Calculations on a N-for-S substitution in CuAlGeS4 (No. 82) with r2SCAN with HSE06 band edges yield a zero phonon line (electron capture at charge 0) of 1.80 eV, a relaxation energy (electron capture at charge 0) of 0.23 eV, a mean phonon energy (electron capture at charge 0) of 55 meV, a lower bound on the Huang Rhys factor (electron capture at charge 0) of 4.1, a classical barrier to nonradiative capture (electron capture at charge 0) of 2.74 eV and an emission peak if radiative (electron capture at charge 0) of 1.58 eV.

Calculations on interstitial O in In2MoO4(TeO3)2 (No. 14) with r2SCAN+rVV10 with HSE06 band edges yield a zero phonon line (electron capture at charge -1) of 2.00 eV, a relaxation energy (electron capture at charge -1) of 1.69 eV, a mean phonon energy (electron capture at charge -1) of 56 meV, a lower bound on the Huang Rhys factor (electron capture at charge -1) of 30.3 and a classical barrier to nonradiative capture (electron capture at charge -1) of 0.01 eV.